Calculated properties

YCo₂GeC in #63 by r²SCAN → worst-axis resistivity scaling figure of merit ρ0 × λ 23.9 ×10⁻¹⁶ Ω m²
Zr2GaSi in P21/m by r²SCAN → Ga–Si nearest-neighbor distance 2.51 Å, Zr–Si nearest-neighbor distance 2.75 Å
Sc2Mg2Ag3Zn in P-4m2 by r²SCAN → CIELAB lightness L* 75, CIELAB a* 4, b* (CIELAB color) 8, CIE 1976 a,b chroma 9
Rb₂Pu₂ZrS₆ in #12 by r2SCAN+rVV10 → electron effective mass for density of states calculations 17 mₑ, Nc at room temperature 1.7e+21 cm^-3, separation between the lowest conduction band and the next one of the same spin 0.00 eV, effective hole mass for density of states calculations 23 mₑ, NV (300 K) 2.7e+21 cm^-3, separation of the two highest valence bands in the VBM spin channel 0.05 eV